1. zinc-blende GaAs in F-43m, Zn on Ga's site next to a vacancy of As, charge -1, spin 1/2, about Cs symmetry, nucleus: As with 4 Ga at 2.44 to 2.52 Å, 5.96 Å from the atom with the most spin, mean of 2 alike: DD-PBE0 on HSE06 geometries (remark: this charge is never the stable one) C<sub>Q</sub>(⁷⁵As) 26.9 MHz, spin-up minus spin-down electron count in the atom's Voronoi cell 0.025 electrons
2. α-Ge, single vacancy neighboring As at a substitutional site, at the measured lattice, charge 0, spin 1/2, about Cs symmetry, nucleus: As with 3 Ge at 2.48 Å, part of the defect, 3.62 Å from the atom with the most spin: PBEsol on HSE06 geometries (remark: probably depends on the cell's size; sensitive to the k-mesh) C<sub>Q</sub>(⁷⁵As) -56.6 MHz, spin-up minus spin-down electron count in the atom's Voronoi cell 0.006 electrons
3. wurtzite GaN in P6<sub>3</sub>mc, #186, Mn on the Ga site neighboring As on the N site, charge -1, spin 5/2, about C3v symmetry, nucleus: As with 3 Ga at 2.25 Å and 1 Mn at 2.35 Å, part of the defect, 2.35 Å from the atom with the most spin: HSE C<sub>Q</sub>(⁷⁵As) -45.9 MHz, EFG asymmetry parameter η 0.00, spin-up minus spin-down electron count in the atom's Voronoi cell 0.049 electrons, integrated s spin density inside the atomic PAW sphere 0.007 electrons, local p-channel spin population (PAW-sphere projection) -0.002 electrons, d-projected spin magnetization within the atom's PAW sphere 0.009 electrons